formula & space group & method & remark & result \\
\hline
Ba$_2$Br$_2$MgS$_2$ & I4/mmm, No. 139 & DFT (r2SCAN) & - & directionally averaged hole effective mass (harmonic mean) 0.824 m_0 \\
Ag$_2$AsN$_4$P & I$\bar{4}$, No. 82 & optB88-vdW & doubtful & directionally averaged hole effective mass (harmonic mean) 1.468 m_0 \\
SnSiO4 & C2221 & hybrid DFT (HSE06) & doubtful & directionally averaged hole effective mass (harmonic mean) 4.204 m_0 \\
Hg$_2$MgTe$_3$ & I$\bar{4}$m2, No. 119 & r2SCAN+D3(BJ) & - & directionally averaged hole effective mass (harmonic mean) 0.142 m_0 \\
CaHP & Pnma & r2SCAN+D4 & - & directionally averaged hole effective mass (harmonic mean) 0.354 m_0 \\
Ag4Cd2Si2Se7S & Pm & MS-PBEl & - & directionally averaged hole effective mass (harmonic mean) 0.535 m_0 \\
O$_4$SbSc & Cmmm, No. 65 & vdW-DF-cx & - & directionally averaged hole effective mass (harmonic mean) 1.635 m_0 \\
ordered Mg$_{0.25}$Cd$_{0.5}$Hg$_{0.25}$Se$_{0.25}$Te$_{0.75}$ & Cm, No. 8 & AM05 & - & directionally averaged hole effective mass (harmonic mean) 0.184 m_0; energy of mixing ΔE$_{mix}$ (reference states: MgCd$_3$SeTe$_3$ and MgHg$_3$SeTe$_3$, both in space group Cm) -0.543 meV atom⁻¹ \\
ordered Hf$_{0.5}$Zr$_{0.5}$PtS$_4$ & C2/m, No. 12 & vdW-DF & doubtful & directionally averaged hole effective mass (harmonic mean) 0.912 m_0 \\
HfI$_6$Li$_2$ & P$\bar{3}$1m, No. 162 & r2SCAN+D3(BJ) & - & directionally averaged hole effective mass (harmonic mean) 0.679 m_0 \\
Li2HgSiSe4 & I-42m & rMS-RPBEl & - & directionally averaged hole effective mass (harmonic mean) 1.447 m_0 \\
LiAl2BiO6 & R3 & WC & doubtful & directionally averaged hole effective mass (harmonic mean) 3.655 m_0 \\
Sn2GeSiO8 & C2/m & DFT (r2SCAN) & - & directionally averaged hole effective mass (harmonic mean) 1.391 m_0; polycrystalline shear modulus in the Voigt-Reuss-Hill approximation 128.2 GPa; aggregate Young's modulus Y (VRH) 327.1 GPa; ν (Hill average) 0.276; aggregate compressional wave velocity V$_P$ 8.129 km/s \\
F$_7$KLuY & Amm2, No. 38 & DFT-PBEsol & doubtful & directionally averaged hole effective mass (harmonic mean) 5.873 m_0 \\
SrCaPb2O6 & Pmc21 & r2SCAN+rVV10 & doubtful & directionally averaged hole effective mass (harmonic mean) 1.010 m_0 \\
Al$_2$As$_2$GaSb & I$\bar{4}$m2, No. 119 & DFT (r2SCAN) & - & directionally averaged hole effective mass (harmonic mean) 0.196 m_0 \\
Pb3Hf2SnO9 & P3m1 & DFT (r2SCAN) & - & directionally averaged hole effective mass (harmonic mean) 0.952 m_0 \\
CsNaLiLaI6 & R3 & DFT-PBEsol & doubtful & directionally averaged hole effective mass (harmonic mean) 1.294 m_0 \\
MgLaNS & R3m & DFT-PBEsol & doubtful & directionally averaged hole effective mass (harmonic mean) 0.941 m_0 \\
BaCaAg2P2 & P-3m1 & r2SCAN-L & - & directionally averaged hole effective mass (harmonic mean) 0.122 m_0 \\
ordered LiTlS$_{0.5}$Se$_{1.5}$ & C2, No. 5 & DFT (r2SCAN) & - & directionally averaged hole effective mass (harmonic mean) 0.424 m_0; Γ-point frequency of the computational cell's topmost phonon branch 365.2 1/cm \\
Be$_2$SnTe$_5$Zn$_2$ & Imm2, No. 44 & DFT-PBEsol & - & directionally averaged hole effective mass (harmonic mean) 0.705 m_0 \\
BeCuP & F$\bar{4}$3m, No. 216 & AM05 & - & directionally averaged hole effective mass (harmonic mean) 0.255 m_0 \\
BeHSbSr & P3m1, No. 156 & TASK & - & directionally averaged hole effective mass (harmonic mean) 0.334 m_0 \\
AsGaInS$_3$Sc & Cm, No. 8 & r2SCAN+D3(BJ)-ATM & doubtful & directionally averaged hole effective mass (harmonic mean) 0.516 m_0 \\
HgI$_4$In$_2$Sn & C2/m, No. 12 & r2SCAN+SOC & doubtful & directionally averaged hole effective mass (harmonic mean) 0.381 m_0 \\
Br$_5$ClPbRbSb & P1, No. 1 & DFT (r2SCAN) & doubtful & directionally averaged hole effective mass (harmonic mean) 3.136 m_0 \\
ordered Mg$_{1.5}$Zn$_{0.5}$SnO$_4$ & P$\bar{3}$m1, No. 164 & DFT (r2SCAN) & doubtful & directionally averaged hole effective mass (harmonic mean) 1.620 m_0 \\
BeS$_5$Se$_3$Zn$_7$ & P3m1, No. 156 & DFT (r2SCAN) & - & directionally averaged hole effective mass (harmonic mean) 0.446 m_0 \\
KMg$_4$P$_3$ & R$\bar{3}$m, No. 166 & DFT-PBEsol & - & directionally averaged hole effective mass (harmonic mean) 0.407 m_0; polycrystalline shear modulus in the Voigt-Reuss-Hill approximation 28.76 GPa; aggregate Young's modulus Y (VRH) 70.31 GPa; elastic stiffness coefficient c$_{11}$ 96.80 GPa; elastic stiffness coefficient c$_{12}$ 37.01 GPa \\
BeBi$_2$Si & I$\bar{4}$2d, No. 122 & HISS+SOC & doubtful: the gap is so narrow that the bands may be inverted & directionally averaged hole effective mass (harmonic mean) 0.094 m_0 \\
Al$_3$As$_2$Ga$_3$P$_4$ & P3m1, No. 156 & rMS-RPBEl & - & directionally averaged hole effective mass (harmonic mean) 0.276 m_0 \\